First-principles data

At the r2SCAN level, La2MgSi2Te2 (space group P-3m1) shows an average volume per atom of 26.5 Å3/atom.